Simulation summary

When a fluorine-for-oxygen substitution in monoclinic HfO₂ in P2₁/c (q = +1, 3-coordinate O site, point group C1) is calculated with r2SCAN meta-GGA, the mean separation of the defect's fluorine atom from 2 neighbouring hafnium atoms is 2.166 Å and the total magnetic moment (spin contribution) is 0 μB.